Calculated properties

B2C2Y (P4/mbm) by r2SCAN meta-GGA -> atomic volume 10 Å³/atom